formula  space group  case  functional  result  expt.
monoclinic Hg16Be16Te31Se  C2, #5  -  HSEsol  theoretical energy band gap 1.79 eV  -
inverse spinel Zn$_{2}$SnO$_{4}$  P4$_{1}$22  -  HSEsol  theoretical minimum direct band gap 3.32 eV; theoretical density 6.58 g/cc; E$_{compound}$ − E$_{competing}$ phases 6 meV atom⁻¹  Zn2SnO4 (spinel, Fd-3m): density 6.393 g/cm³ (X-ray density)
ZnInAsTe  Cc  -  HSE06+D3  formation energy from the elements -0.37 eV/atom  -
Ga$_{3}$SiCN$_{3}$  P3m1  -  r2SCAN  B$_{0}$ 205 GPa  -
CdI2-type NiTe$_{2}$  -  (0001) slab, sites: 1  RPA, on RPBE's structures  H adsorption energy (RPA) 0.63 eV; N adsorption energy (RPA) 2.72 eV; E$_{ads}$(H) − E$_{ads}$(N) (RPA) -2.09 eV  -
La$_{3}$Sn  Pm$\bar{3}$m  (100) slab  RPBE  nitrogen adsorption energy calculated with the RPBE functional -2.83 eV  -
MnZrO$_{3}$  R3c  (01$\bar{1}$5) slab  r2SCAN+U  surface energy γ 1.47 J/m²  -
V$_{2}$Mo$_{2}$O$_{11}$  R$\bar{3}$m  -  r2SCAN  theoretical energy band gap 0.95 eV  -
CuCd$_{2}$GaTe$_{4}$  I$\bar{4}$2m  -  r2SCAN+rVV10  theoretical density 5.90 g/cc; E$_{compound}$ − E$_{competing}$ phases 24 meV atom⁻¹; crystal binding energy relative to isolated atoms 2.87 eV/atom  -
Zr$_{3}$Cu$_{3}$O  Fd$\bar{3}$m  -  r2SCAN  formation energy from the elements -0.92 eV/atom  -
Ta$_{8}$Fe  R$\bar{3}$  -  r2SCAN  theoretical density 16.06 g/cc; E$_{compound}$ − E$_{competing}$ phases 76 meV atom⁻¹; crystal binding energy relative to isolated atoms 7.54 eV/atom; D(E$_{F}$) 1.05 per eV per atom  -
GdCu$_{4}$In  F$\bar{4}$3m  (100) slab  r2SCAN  surface energy γ 1.52 J/m²  -
Tl3VSe2S2  Fmm2  -  r2SCAN+rVV10  theoretical density 6.65 g/cc; E$_{compound}$ − E$_{competing}$ phases -1 meV atom⁻¹; crystal binding energy relative to isolated atoms 3.62 eV/atom  -
AgHgPO$_{4}$  Fdd2  -  r2SCAN  theoretical minimum direct band gap 1.03 eV  -
TiWAl6  P4/mmm  -  r2SCAN  formation energy from the elements -0.32 eV/atom  -
inverse spinel Mg$_{2}$SnO$_{4}$  Imma  -  a fit to the RPA's screening (on r2SCAN's bands)  screening parameter 1.40 Å⁻¹  -